DFT results

tetragonal LaPdAgGe2 (#119) | r2SCAN | electrons per atom (filled shells, Ag 4d) 9.7 | band centre from the Fermi level (filled shells, Ag 4d) -5.37 eV | electrons per atom (filled shells, Ge 4s) 1.4 | band centre from the Fermi level (filled shells, Ge 4s) -8.88 eV | electrons per atom (filled shells, Ge 4p) 3.0 | band centre from the Fermi level (filled shells, Ge 4p) -3.00 eV